Computed values

Bi$_{2}$GaSbTe$_{6}$, sheet, on the lattice of Bi2InSbTe6 | DFT (PBE) | electron affinity: 4.51 eV
o-hafnium dioxide [Pca2$_{1}$, orthorhombic], -2.4% uniaxial strain along [010] | DFT (PBEsol) | longest distance from O to its first shell of neighbours: 2.217 Å | mean transverse strain: 0.689 %
CGSe [P6$_{3}$/mmc, hexagonal], +1.5% biaxial strain in the (0001) plane | DFT (PBE) (remark: doubtful: the gap is so narrow that the bands may be crossed or inverted) | computed smallest direct gap: 0.246 eV [measured: unstrained CuGaSe2 (I-42d): band gap 1.68 eV (bulk)]
L10 NiFe [P4/mmm, tetragonal], at 6 GPa | EAM (force field) (remark: without LO-TO splitting) | highest zone-center phonon: 324 cm-1
WSSe [P-6m2], +4.5% biaxial strain in the (0001) plane, other dimensions held | PET-OMat-S+D3(BJ) (machine-learned potential) | energy relative to the unstrained cell: 57.10 meV/atom | mean in-plane stress, positive in tension: 9.911 GPa
In2GaAlO6 [Cm], -1.2% biaxial strain in the (100) plane | DFT (PBEsol) | computed band gap: 1.82 eV
W3MoSe4Te4 [Cm], +0.8% biaxial strain in the (100) plane | PBE+D3(BJ) | energy relative to the unstrained cell: 1.434 meV/atom | mean in-plane stress, positive in tension: 1.455 GPa
GeTi3O8 [R3m] | AM05 | volume: 23.5 Å³/atom